crystal & system & functional & remark & result \\
\hline
methylated amorphous SiO2 (a model of SiOCH), with 2.8 Si-CH3 and 1.4 OH per nm² & inhibitor layer of CF3COOH (bound by CF3COOH + OH* → C2O2F3* + H2O), 1.45 nm² cell & HSE06-D3(BJ)//r²SCAN+rVV10 & r2SCAN+rVV10 missed its lab check on layers' densities and losses; another form might fill its gaps; one patch of a glass that a learned potential made; the slab may have a lower form; this layer may not form & reaction energy per added molecule from 0 to 0.7 per nm² -0.01 eV; reaction energy per added molecule from 0.7 to 1.4 per nm² 0.97 eV \\
clean (111) facet of Cu & inhibitor layer of (dimethylamino)trimethylsilane (bound by SiMe3(NMe2) → SiC5H14N* + ½ H2), A = 1.48 nm² per cell & RPBE//r²SCAN+rVV10 & r2SCAN+rVV10 missed its lab check on layers' densities and losses; this layer may not form & reaction energy per added molecule from 0 to 0.7 per nm² 1.74 eV; reaction energy per added molecule from 0.7 to 1.3 per nm² 2.00 eV; reaction energy per added molecule from 1.3 to 2 per nm² 1.98 eV \\
bare TiN(100) surface & inhibitor layer of diethyl sulfide (bound by Et2S → C2H5S* + C2H5*), A = 1.78 nm² per cell & RPBE//r²SCAN+rVV10 & r2SCAN+rVV10 missed its lab check on layers' densities and losses & reaction energy per added molecule from 0 to 0.6 per nm² -0.08 eV; reaction energy per added molecule from 0.6 to 1.1 per nm² 0.14 eV; reaction energy per added molecule from 1.1 to 1.7 per nm² 0.17 eV; reaction energy per added molecule from 1.7 to 2.2 per nm² 1.00 eV \\
clean (110) facet of W & inhibitor layer of hexamethyldisilazane (bound by SiMe3(NHSiMe3) → Si2C6H18N* + ½ H2), A = 1.48 nm² per cell & RPBE//r²SCAN+rVV10 & r2SCAN+rVV10 missed its lab check on layers' densities and losses & reaction energy per added molecule from 0 to 0.7 per nm² 0.68 eV; reaction energy per added molecule from 0.7 to 1.3 per nm² 1.31 eV \\
bare Mo(110) & inhibitor layer of pivalic acid (bound by tBuCOOH → C5H9O* + O* + ½ H2), 1.54 nm² cell & RPBE//r²SCAN+rVV10 & r2SCAN+rVV10 missed its lab check on layers' densities and losses; the first product reacted further & reaction energy per added molecule from 0 to 0.7 per nm² -2.33 eV; reaction energy per added molecule from 0.7 to 1.3 per nm² -2.35 eV; reaction energy per added molecule from 1.3 to 2 per nm² -1.95 eV; reaction energy per added molecule from 2 to 2.6 per nm² -1.25 eV; reaction energy per added molecule from 2.6 to 3.3 per nm² 1.37 eV \\
amorphous HfO2 with 6.7 OH per nm² & inhibitor layer of tris(dimethylamino)(methyl)silane (bound by SiMe(NMe2)3 + H* → SiC5H15N2* + C2H7N), 1.19 nm² cell & HSE06-D3(BJ)//r²SCAN+rVV10 & r2SCAN+rVV10 missed its lab check on layers' densities and losses; one patch of a glass that a learned potential made; this layer may not form & reaction energy per added molecule from 0 to 0.8 per nm² -1.60 eV; reaction energy per added molecule from 0.8 to 1.7 per nm² -1.64 eV; reaction energy per added molecule from 1.7 to 2.5 per nm² -0.51 eV \\
amorphous Al$_2$O$_3$ with 7.2×10¹⁴ OH/cm² & inhibitor layer of CF3C2H4SH (bound by CF3C2H4SH + OH* → C3H4SF3* + H2O), A = 1.11 nm² per cell & HSE06-D3(BJ)//r²SCAN+rVV10 & r2SCAN+rVV10 missed its lab check on layers' densities and losses; one patch of a glass that a learned potential made; the slab has a lower form & reaction energy per added molecule from 0 to 0.9 per nm² -0.19 eV; reaction energy per added molecule from 0.9 to 1.8 per nm² -0.21 eV \\
bare m-WO$_3$(001) surface & ordered monolayer of the alcohol C4H10O (R-OH → RO* + H*, R = butyl, H* on a surface anion) & optB88-vdW on rev-vdW-DF2 geometries & not checked against measurements; a small difference, which magnifies errors; at one density or more, protons moved, so the layer isn't quite the equation's product & energy change per molecule added on taking the packing density from 1.84 to 3.69 per nm² (negative if energy is released) -1.8 eV \\